| Formula | Symmetry | System | Method | Remark | Result |
|---|---|---|---|---|---|
| trigonal ordered W0.5Mo0.5Al5 | P312, no. 149 | neutral vacancy on the Al sublattice (VAl) (site 1 of 5), cell size N_atoms = 36 | BEEF-vdW | doubtful: the average over energy may be far from the value at the Fermi level itself, and can even change the other way | DOS within ~0.4 eV of E_F 0.326 states/eV per atom |
| cubic ordered TaW0.5Mo0.5 | F-43m, no. 216 | Ag substituting for Mo (AgMo), substitution level 1/8 | PBEsol | - | DOS within ~0.4 eV of E_F 0.700 states/eV per atom |
| monoclinic CCl7NSc5 | Cm, no. 8 | middle dopant–dopant configuration | r²SCAN | - | DOS within ~0.4 eV of E_F 0.213 states/eV per atom; pairwise interaction energy ΔE_int (positive = repulsive) -0.103 eV |
| tetragonal B2GaRh5Sc2 | P4/mbm, no. 127 | neutral Ga-on-Rh antisite (GaRh) (14-fold site), cell size N_atoms = 40 | HSE06 | - | DOS within ~0.4 eV of E_F 0.224 states/eV per atom |
| MgGa2Al2 | I4/mmm | neutral Mg vacancy, 45-atom cell | PBEsol | - | DOS within ~0.4 eV of E_F 0.298 states/eV per atom |
| Ta3AlB8 | P6/mmm | Ti substituting for Ta (site 1 of 2), 1 in 12 | HSE06 | - | DOS within ~0.4 eV of E_F 0.214 states/eV per atom |
| tetragonal Rh2ScSi2 | I4/mmm, no. 139 | Ni substituting for Rh (NiRh), substitution level 1/10 | r²SCAN | - | DOS within ~0.4 eV of E_F 0.440 states/eV per atom |
| rhombohedral AlCTi3 | R-3m, no. 166 | Nb substituting for Al (NbAl), substitution level 1/7 | HSE06 | - | DOS within ~0.4 eV of E_F 0.419 states/eV per atom |
| rock-salt niobium carbide | - | - | r2SCAN+rVV10 | - | DOS within ~0.4 eV of E_F 0.366 states/eV per atom |
| Heusler AlCu2Hf | Fm-3m, no. 225 | - | PBEsol | - | DOS within ~0.4 eV of E_F 0.299 states/eV per atom |
| BaZn2Al | R-3m | neutral Al vacancy, 32-atom cell | r²SCAN | - | DOS within ~0.4 eV of E_F 0.614 states/eV per atom |
| orthorhombic Ba2Ga4PdPt3 | C222, no. 21 | Ge substituting for Ga (GeGa) (site 3 of 3), substitution level 1/12 | r²SCAN | - | DOS within ~0.4 eV of E_F 0.511 states/eV per atom |
| Ag4Au5Cu | P2/m | - | optB86b-vdW | - | DOS within ~0.4 eV of E_F 0.268 states/eV per atom |
| orthorhombic technetium tribromide | Pmmn, no. 59 | neutral vacancy on the Br sublattice (VBr) (site 3 of 4), cell size N_atoms = 32 | rVV10 | - | DOS within ~0.4 eV of E_F 0.960 states/eV per atom |
| rock-salt HfC | Fm-3m | - | MS-PBEl | - | DOS within ~0.4 eV of E_F 0.132 states/eV per atom |
| orthorhombic C3CrTaZr | Imm2, no. 44 | S substituting for C (SC) (site 1 of 3), substitution level 1/15 | MVS | - | DOS within ~0.4 eV of E_F 0.301 states/eV per atom; spin polarization near E_F 24.78 %; net spin magnetic moment per cell 11.56 μ_B; highest spin moment of any atom 2.605 μ_B |